With GW (G₀W₀@PBEsol), we obtain for Ga2TeS in P-3m1 (+2.25% shear strain between [1-100] and [0001]) a theoretical minimum vertical band gap of 1.513 eV.
Calculations on Mo2WS5Te in No. 156 (under biaxial strain of -0.5% in the (0001) plane) with GFN1-xTB (tight binding) (remark: doubtful: it relaxed to a cell whose proportions differ from the given one's by over 8%) yield a volume per atom of 17.2 Å3/atom.
Calculations on V3TiZr4As4 in No. 12 with PBEsol yield a bulk modulus B_0 of 164 GPa.
With HSE06+D3, we obtain for BSH in No. 11 (at the lattice parameters of BSF) (remark: without LO-TO splitting) a top zone-centre optical mode of 2644 cm^-1.
Calculations on Tl3CuP2Te2 in No. 115 (at the lattice parameters of CuIn3P2Te2) with HSE06 (remark: doubtful: the k-points may have missed a band edge, or a crossing of bands) yield a theoretical E_gap of 0.15 eV.
Calculations on CoYSi in No. 129 with HSE06 (remark: doubtful: it relaxed to a cell whose proportions differ from the given one's by over 8%) yield an E_form of -0.79 eV atom⁻¹.
Calculations on niobium oxide diiodide in No. 12 with r2SCAN+D3(BJ) yield a volume per atom of 27.1 Å3/atom.
Calculations on Al2GaPAs2 in No. 119 (-2% [001] uniaxial strain) with GFN1-xTB (tight binding) yield an energy difference ΔE with respect to the unstrained lattice of 1.494 meV atom⁻¹ and an axial stress under uniaxial loading (tensile positive) of -1.061 GPa.
Calculations on TaVO5 in No. 15 with HSE06 yield a mass density of 5.011 g cm⁻³, a nearest-neighbor distance averaged over all atoms of 1.760 angstrom, a lattice parameter a of 7.625 angstrom, a b lattice parameter of 8.157 angstrom, a lattice constant c of 7.489 angstrom and an angle between the a and c axes of the conventional cell of 117.4 °.
With MACE-MPA-0+D3(BJ) (machine-learned potential), we obtain for Ga3NP2 in Imm2 (+1.6% biaxial strain in the (001) plane) an energy difference ΔE with respect to the unstrained lattice of 2.801 meV atom⁻¹ and a mean in-plane stress (negative in compression) of 1.654 GPa.
Calculations on ZnPtY2 in No. 123 with MACE-MPA-0 (machine-learned potential) yield a C44 of 36.31 GPa, a VRH Poisson's ratio of 0.305, a speed of sound (longitudinal, polycrystalline) of 3.898 km s⁻¹, a polycrystalline transverse sound velocity of 2.063 km s⁻¹ and a θ_D^el of 244.8 K.
With r2SCAN, we obtain for CdSr2Ba in No. 139 a lowest ω_opt(Γ) (< 0 if imaginary) of 40.92 cm^-1.
Calculations on Ag3Ni2Rh in No. 123 with r2SCAN yield a volume per atom of 14.4 Å3/atom.
With PBEsol, we obtain for Al2Cu2SeS3 in No. 5 (+1% [010] uniaxial strain) (remark: without LO-TO splitting) a top zone-centre optical mode of 428 cm^-1.
With r2SCAN+rVV10, we obtain for Sn2Ge2Se3Te in No. 6 a theoretical E_gap of 0.62 eV.
With PET-OMAD-S (machine-learned potential), we obtain for Be2Zn5S4Se3 in R3m an E_form of -0.78 eV atom⁻¹.